Calculated properties

Ti5Sb (Cmmm)
functional: optB88-vdW
density of states within about 0.2 eV of the Fermi level: 1.198 states/eV per atom

VRe7 (P4/mmm), on the lattice of VW7
functional: HSE12
density of states within about 0.2 eV of the Fermi level: 0.561 states/eV per atom

Zr3MoCo2Cu2 (P4mm)
functional: PBEsol+SOC
density of states within about 0.2 eV of the Fermi level: 0.680 states/eV per atom

BaAgAl6 (P4/mmm), on the lattice of BaAgZn6
functional: r²SCAN
density of states within about 0.2 eV of the Fermi level: 0.258 states/eV per atom

Zn2GaAl (C2/m)
functional: HSE06
remark: doubtful: it relaxed to a cell whose proportions differ from the given one's by over 8%
density of states within about 0.2 eV of the Fermi level: 0.282 states/eV per atom
mean Fermi velocity: 14.54 10⁵ m/s

Rh2Pd3 (R-3m)
functional: rSCAN
density of states within about 0.2 eV of the Fermi level: 1.698 states/eV per atom

Nb2W5 (R-3m)
functional: mBEEF
density of states within about 0.2 eV of the Fermi level: 0.406 states/eV per atom

CoNi5 (P4/mmm), +0.5% biaxial strain in the (001) plane
functional: HSE03
density of states within about 0.2 eV of the Fermi level: 0.499 states/eV per atom
spin polarisation near the Fermi level: -59.18 %
largest spin moment on one atom: 2.140 μB